## gaseous Fe(C6H6)(C4H6), name: (benzene)(butadiene)iron
ωB97X-D3(BJ) results
shortest Fe–C bond length (central atom to ligand): 1.992 angstrom
maximum Fe–C distance (central atom to ligand): 2.088 angstrom
C4H6-Fe-C6H6 angle: 174 degrees